DFT results

1. non-crystalline SiO₂ having 1.4 free OH groups per nm² of surface, one impact of a neutral 5 eV F atom, incident along the normal, aimed at a point 0.1 Å from the highest Si atom, on a line that passes 1.28 Å from O at the top and 1.96 Å from H 0.1 Å above the top, slab at 0 K, at the moment of the greatest force on the projectile: r2SCAN+rVV10 on r2SCAN geometries (remark: not checked against measurements; one trajectory, not a mean; a learned potential made the glass) potential energy (relative to the slab at rest and the projectile far away) 1.81 eV
2. (100) surface of silicon, initially bare with p(2×2) buckled dimers, after addition of 13.5 fluorine atoms per square nanometer, one impact of a neutral 25 eV Kr atom, along the normal, aimed 0.1 Å from the highest Si atom, closest distance of the line 1.30 Å to F 0.8 Å above the top and 1.50 Å to F 0.6 Å above the top, with the slab at 0 K, when the force on the projectile is greatest: r2SCAN+rVV10 on r2SCAN geometries (remark: not checked against measurements; one trajectory, not a mean) potential energy (relative to the slab at rest and the projectile far away) 10.09 eV
3. clean (110) surface of tungsten, one impact of a neutral 50 eV Ar atom, incidence angle 75° from the surface normal, impact parameters 1.79 and 1.24 Å to two top-layer W atoms, slab at 0 K, at peak force on the projectile: r2SCAN (remark: not checked against measurements; one trajectory, not a mean) potential energy (relative to the slab at rest and the projectile far away) 3.08 eV